Calculated properties

formula	method	result
P migration along Si³⁺–O–Si³⁺ at the Si(110)/SiO2 interface (model E, across site 21, ∠Si–O–Si = 139°)	HSE06 (VASP, on a learned potential's structure)	formation energy referenced to the atom in crystalline Si 4.24 eV; final-state energy relative to the initial state of the hop 0.654 eV
Si hopping along O-Sn(for Si⁴⁺)-O in amorphous SiO2, model A (around 80: Si-O-Si 138° and 171°)	PET-MAD (a learned potential)	formation energy referenced to the atom in crystalline Si 0.283 eV; final-state energy relative to the initial state of the hop 2.83 eV
N hopping along S(for O)-Al(for Si⁴⁺)-O at a Si(110)/SiO2 interface, model A (around 29: Si-O-Si 143° and 157°) at -1.2% strain	PET-MAD (a learned potential)	formation energy referenced to the atom in crystalline Si 1.41 eV; final-state energy relative to the initial state of the hop 3.15 eV
Ar migration along the Si⁰–Si³⁺–O path at a thick Si(001)/SiO2 interface (model F, entry 7, Si–Si bond length 2.35 Å, Si–O–Si bond angle 131°)	HSE06	formation energy referenced to the atom in crystalline Si -5.88 eV; final-state energy relative to the initial state of the hop -0.576 eV; migration barrier E_m 0.0473 eV
Si⁰ → Si²⁺ → O hop of Ge in Si(001)/SiO2 interface model B (entry 12, d_Si-Si = 2.34 Å, θ_Si-O-Si = 138°, strain ε = +4.0%)	PET-MAD (a learned potential)	formation energy referenced to the atom in crystalline Si 3.42 eV; final-state energy relative to the initial state of the hop -0.847 eV
(001) Si/SiO2 interface (model B) with gallium diffusing along Si³⁺-Si³⁺-O (entry #2, Si-Si = 2.26 Å, Si-O-Si = 125°)	PET-MAD (a learned potential)	formation energy referenced to the atom in crystalline Si 0.984 eV; final-state energy relative to the initial state of the hop 1.49 eV
As hopping along Si¹⁺-O-Sn(for Si⁴⁺) at a Si(110)/SiO2 interface, model A (across 34: Si-O-Si 164°) at +0.7% strain	r²SCAN (VASP, on a learned potential's structure, mesh: 2, spin orbit: False)	formation energy referenced to the atom in crystalline Si 2.95 eV; final-state energy relative to the initial state of the hop -0.816 eV
interfacial B hop in entry 55 (rough Si(001)/SiO2, path Si(0)-Si(+2)-O, r(Si-Si) = 2.44 Å, θ(Si-O-Si) = 160°)	PET-MAD (a learned potential)	formation energy referenced to the atom in crystalline Si 2.13 eV; final-state energy relative to the initial state of the hop 0.0475 eV
Si hopping along Si⁰-Si³⁺-O at a Si(001)/SiO2 interface, model A (entry 37: Si-Si 2.33 Å, Si-O-Si 143°) at +3.0% strain	PET-MAD (a learned potential)	formation energy referenced to the atom in crystalline Si 2.89 eV; final-state energy relative to the initial state of the hop 2.09 eV
Be migration along O-Si⁴⁺-O at the Si(110)/SiO2 interface (model C, around site 10, Si-O-Si angles 135° and 133°)	PET-MAD (a learned potential)	formation energy referenced to the atom in crystalline Si 1.38 eV; migration barrier E_m 1.37 eV
Si hopping along NH(for O)-Si⁴⁺-NH(for O) at a Si(001)/SiO2 interface, model A (around 19: Si-O-Si 144° and 155°)	PET-MAD (a learned potential)	formation energy referenced to the atom in crystalline Si 3.02 eV; final-state energy relative to the initial state of the hop 0.664 eV
O hopping along Si³⁺-BH(for O)-Ge(for Si⁴⁺) at a Si(110)/SiO2 interface, model D (across 28: Si-O-Si 158°)	PET-MAD (a learned potential)	formation energy referenced to the atom in crystalline Si -1.42 eV; final-state energy relative to the initial state of the hop 1.84 eV